crystal, theory, remark, result
amorphous Al2SiO5, r²SCAN+rVV10, a learned potential made the glass, mass per unit volume 2.79 g cm⁻³
a-Se0.58Ge0.31Ga0.11, r²SCAN+rVV10, a learned potential made the glass, harmonic heat capacity at 500 K 0.322 J g⁻¹ K⁻¹; harmonic heat capacity at 600 K 0.324 J g⁻¹ K⁻¹
a-Sb0.43Se0.28Si0.19Te0.1, r²SCAN+rVV10, a learned potential made the glass; its conductivities tend to be high, Cahill minimum lattice thermal conductivity at 300 K 0.30 W/m·K; Cahill-Pohl lower limit to the thermal conductivity at high T 0.30 W/m·K; longitudinal speed of sound 2.51 km/s; shear sound velocity 1.42 km/s
a-Se0.5Te0.26Si0.24, r²SCAN+rVV10, a learned potential made the glass, dens. 4.00 g cm⁻³